Calculated properties

tetragonal Ba₂TiRuO₆ [No. 123], F-for-O substitution (FO) (next to 2 Ru), sublattice concentration 1/18
functional: r²SCAN
N(E) within ~0.4 eV of EF: 0.330 states/eV per atom

monoclinic Y₂ScGaN₄ [No. 12], neutral Y-on-Sc antisite defect (YSc), 32 atoms per supercell
functional: HSE
computed largest gap near EF: 1.609 eV
computed E_LUMO − E_HOMO: 1.609 eV

hexagonal Ti₄AlGeN₂(112̄0) surface [No. 187], 6.0 Å thick
functional: HISS
N(E) within ~0.2 eV of EF: 0.324 states/eV per atom

Sc2Pd3Sn2 [R3m], neutral Sc vacancy (11-fold site), 28-atom cell
functional: GGA-PBEsol
N(E) within ~0.4 eV of EF: 0.606 states/eV per atom

monoclinic Al₃In₃Ga₂P₂As₆ [No. 8]
functional: GGA-PBEsol
computed band gap Eg: 0.50 eV

tetragonal TaZnAl₂ [No. 123], neutral Ta-on-Al antisite defect (TaAl), 32-atom supercell, elemental reference states
functional: r2SCAN+SOC
energy of formation: 0.29 eV

monoclinic Sc₂NO [No. 15]
functional: HSE
N(E) within ~0.4 eV of EF: 0.215 states/eV per atom

hexagonal BaAl₂Ga₂O₇ [No. 176]
functional: r²SCAN
directionally averaged hole effective mass (harmonic mean): 2.276 mₑ
VRH shear modulus G: 79.78 GPa
Young's modulus (Voigt–Reuss–Hill average): 205.3 GPa
elastic modulus C11: 265.0 GPa
elastic modulus C12: 127.0 GPa
elastic modulus C13: 85.68 GPa